First-principles data

formula, case, method, remark, intensity-weighted band centre (harmonic) [1/cm]
bare silicon (001) surface with a 2×1 reconstruction, "band of the bend of SiH bonded to three Si (2 modes per cell) at the reacting site after the step SiH4(g) → SiH3* + H* (at the two atoms of one dimer (bare Si and bare Si)), in-plane cell area of 2.4 nm²", rev-vdW-DF2, the product may have lower forms, 593